ilmenite SnTiO₃ was studied in AMSET without the carriers' screening of phonons (r²SCAN's bands fitted to HSE06's, with spin-orbit coupling), where its hole mobility at 600 K (AMSET) equals 26 cm²/Vs, its (S²σ)_max for hole doping (AMSET, T = 600 K) equals 2.5 μW/(cm K²), its S (AMSET, p = 10¹⁹ cm⁻³, T = 600 K) equals 237 uV/K, its peak p-type ZT at 600 K with an assumed lattice thermal conductivity equals 0.13, its hole drift mobility along the second-best axis at T = 600 K from AMSET equals 30 cm²/Vs and its 1/τ_POP (holes, pure crystal, 600 K) equals 141.7 per ps.

In4Te3 (Pnnm) was studied in AMSET without the carriers' screening of phonons (r²SCAN's bands fitted to HSE06's, with spin-orbit coupling), where its hole mobility at 600 K (AMSET) equals 73 cm²/Vs, its (S²σ)_max for hole doping (AMSET, T = 600 K) equals 4.9 μW/(cm K²), its S (AMSET, p = 10¹⁹ cm⁻³, T = 600 K) equals 217 uV/K, its peak p-type ZT at 600 K with an assumed lattice thermal conductivity equals 0.26, its hole drift mobility along the second-best axis at T = 600 K from AMSET equals 47 cm²/Vs and its 1/τ_POP (holes, pure crystal, 600 K) equals 83.1 per ps.

InTlS₂-III (No. 194) was studied in AMSET without the carriers' screening of phonons (r²SCAN's bands fitted to HSE06's, with spin-orbit coupling), where its hole mobility at 600 K (AMSET) equals 16 cm²/Vs, its (S²σ)_max for hole doping (AMSET, T = 600 K) equals 5.9 μW/(cm K²), its S (AMSET, p = 10¹⁹ cm⁻³, T = 600 K) equals 345 uV/K, its peak p-type ZT at 600 K with an assumed lattice thermal conductivity equals 0.29, its hole drift mobility along the second-best axis at T = 600 K from AMSET equals 4 cm²/Vs and its 1/τ_POP (holes, pure crystal, 600 K) equals 237.3 per ps.

chalcopyrite GaCuTe₂ was studied in AMSET without the carriers' screening of phonons (r²SCAN's bands fitted to HSE06's, with spin-orbit coupling), where its hole mobility at 600 K (AMSET) equals 106 cm²/Vs, its (S²σ)_max for hole doping (AMSET, T = 600 K) equals 29.3 μW/(cm K²), its S (AMSET, p = 10¹⁹ cm⁻³, T = 600 K) equals 350 uV/K, its peak p-type ZT at 600 K with an assumed lattice thermal conductivity equals 0.96, its hole drift mobility along the second-best axis at T = 600 K from AMSET equals 103 cm²/Vs and its 1/τ_POP (holes, pure crystal, 600 K) equals 32.8 per ps.

Within AMSET without the carriers' screening of phonons (r²SCAN's bands fitted to HSE06's, with spin-orbit coupling), Al₂Ca₃P₄ (No. 15) is found to have a hole mobility at 600 K (AMSET) of 24 cm²/Vs, a (S²σ)_max for hole doping (AMSET, T = 600 K) of 3.9 μW/(cm K²), a S (AMSET, p = 10¹⁹ cm⁻³, T = 600 K) of 282 uV/K, a peak p-type ZT at 600 K with an assumed lattice thermal conductivity of 0.20, a hole drift mobility along the second-best axis at T = 600 K from AMSET of 15 cm²/Vs and a 1/τ_POP (holes, pure crystal, 600 K) of 150.6 per ps.

Within AMSET without the carriers' screening of phonons (r²SCAN's bands fitted to HSE06's, with spin-orbit coupling), InS (P63/mmc) is found to have a hole mobility at 600 K (AMSET) of 25 cm²/Vs, a (S²σ)_max for hole doping (AMSET, T = 600 K) of 6.9 μW/(cm K²), a S (AMSET, p = 10¹⁹ cm⁻³, T = 600 K) of 352 uV/K, a peak p-type ZT at 600 K with an assumed lattice thermal conductivity of 0.34, a hole drift mobility along the second-best axis at T = 600 K from AMSET of 7 cm²/Vs and a 1/τ_POP (holes, pure crystal, 600 K) of 139.0 per ps.

half-Heusler NiScSb (No. 216) was studied in AMSET without the carriers' screening of phonons (r²SCAN's bands fitted to HSE06's, with spin-orbit coupling), where its hole mobility at 600 K (AMSET) equals 150 cm²/Vs, its (S²σ)_max for hole doping (AMSET, T = 600 K) equals 59.0 μW/(cm K²), its S (AMSET, p = 10¹⁹ cm⁻³, T = 600 K) equals 320 uV/K, its peak p-type ZT at 600 K with an assumed lattice thermal conductivity equals 1.32, its hole drift mobility along the second-best axis at T = 600 K from AMSET equals 150 cm²/Vs and its 1/τ_POP (holes, pure crystal, 600 K) equals 27.3 per ps.

Th3PN3 (R3m) (temperature: 600, bands: hse06, carriers: holes, doping: 19) was studied in AMSET without the carriers' screening of phonons (r²SCAN's bands fitted to HSE06's, with spin-orbit coupling), where its hole mobility at 600 K (AMSET) equals 11 cm²/Vs, its hole drift mobility along the second-best axis at T = 600 K from AMSET equals 15 cm²/Vs, its polar optical phonon (POP) fraction of intrinsic hole scattering at 600 K equals 90 %, its 1/τ_POP (holes, pure crystal, 600 K) equals 142.5 per ps, its hole drift mobility μ computed using AMSET at a carrier density of 10¹⁹ cm⁻³ and 600 K equals 10 cm²/Vs and its p-type conductivity at p = 10¹⁹ cm⁻³ and 600 K (AMSET) equals 16 S/cm.